Simulation summary

At the HSE06 on r²SCAN geometries level, an O atom (bonded to 1 In and 2 Ga; to 1 In, 1 Ga and 1 Zn without the defect; 3.44 Å from the defect) at interstitial H (charge -1; as a hydroxyl; nearest metals Zn at 2.4 Å, Ga at 2.5 Å, Zn at 2.6 Å, Ga at 2.6 Å and In at 3.1 Å) in amorphous InGaZnO_x (In/Ga/Zn molar ratio 1/4/1) (remark: such values missed their lab check; a learned potential made the glass; metals trap two of the electrons, and in HSE06 such forms are almost never as stable as charge +1; includes a lasting rearrangement of the glass) shows a quadrupole coupling C_Q of ¹⁷O of 6.23 MHz.
According to r²SCAN+rVV10, rock salt Al0.67Sc0.33N with Zn on 2.08% of the cation sites and O on 2.08% of the anion sites (stress-free, one quasi-random Al31Sc16ZnN47O cell) has a volume per cation site of 18.76 Å³.